compound & symmetry & functional & result \\
\hline
LaAm$_{2}$N$_{3}$ & No. 12 & r2SCAN & magnetization M 2.00 Bohr magnetons per atom \\
LiTl2VCl5 & Cmc21 & r²SCAN+U+rVV10 & magnitude of C$_{Q}$(V) 1.79 MHz; highest nuclear quadrupole resonance frequency of vanadium 0.364 MHz \\